DFT results

We ran DFT-r2SCAN on Fe4Pd in C2/m, No. 12 (at the lattice parameters of PdNi4) and found that its mean distance to the nearest neighbour is 2.496 Å and its mean distance from the Fe site to its 12 nearest neighbours is 2.534 Å.

When Zn2Ni3Pt3 in Pmmm, No. 47 is calculated with SevenNet-0 (machine-learned potential), the bulk modulus is 198 GPa.

When C14H4S12 in P-1, No. 2 (-3% biaxial strain in (001), no Poisson relaxation) is calculated with DFT-r2SCAN, the mean electron effective mass is 2.17 m_e.

When AgAlSe2 (silver aluminum selenide) in P-4m2, No. 115 is calculated with DFT-HSE06, the theoretical smallest direct gap is 1.829 eV and the median energy of the optical transitions is 6.655 eV. Experiment gives AgAlSe2 (chalcopyrite, I-42d) a band gap of 2.55 eV.

When InCdAgSe3 in Cm, No. 8 (Cm atomic arrangement with 57% mixed pairs) is calculated with DFT-r2SCAN, the energy relative to the Cm order with 71% unlike pairs is 5.314 meV/atom.

When Nb4TiC4 in I4/m, No. 87 is calculated with HSE03, the theoretical band gap is 0.0 eV.

We ran PET-OMat-S (machine-learned potential) on Ni3Fe4Mn in C2, No. 5 and found that its formation energy is 0.0 eV/atom.

We ran DFT-r2SCAN on HfNiGa in P-62m (+1% uniaxial strain along [0001]) and found that its mean transverse strain is -0.335 %.

We ran rVV10 on α-carbon tetrafluoride (external pressure of 2 GPa) and found that its theoretical smallest direct gap is 9.317 eV.

We ran DFT-r2SCAN on SrBaNH in P6_3mc, No. 186 and found that its formation energy is -0.6 eV/atom.

We ran DFT-PBEsol on AlSc4AgSe8 in P-42m, No. 111 and found that its mean electron effective mass is 1.90 m_e.

We ran DFT (LDA) on VZnAgO4 in I-4, No. 82 and found that its theoretical band gap is 2.1 eV.